DFT results

When gaseous MoCl3(PMe3) (name: trichloro(trimethylphosphine)molybdenum) is calculated with PBE0-D3(BJ)//ωB97X-D3(BJ) (remark: not checked against measurements; a ground state's spin is unsure), the vertical ionization energy is 7.05 eV, the adiabatic ionisation energy is 6.49 eV, the vertical electron affinity (VEA) is 1.05 eV and the adiabatic electron affinity (EA_a) is 2.11 eV.